First-principles data

Compound & Symmetry & Theory & Number of electrons in occupied 4d states per Y atom & Centroid of the occupied Y 4d PDOS (E$_{F}$ = 0) [eV] & Number of electrons in occupied 3d states per Cu atom & Centroid of the occupied Cu 3d PDOS (E$_{F}$ = 0) [eV] & Number of electrons in occupied 4s states per Ga atom & Centroid of the occupied Ga 4s PDOS (E$_{F}$ = 0) [eV] \\
\hline
Y$_{4}$Cu$_{2}$Ga$_{5}$ & P2/m & r2SCAN & 2.1 & -2.21 & 9.7 & -3.44 & 1.2 & -6.26 \\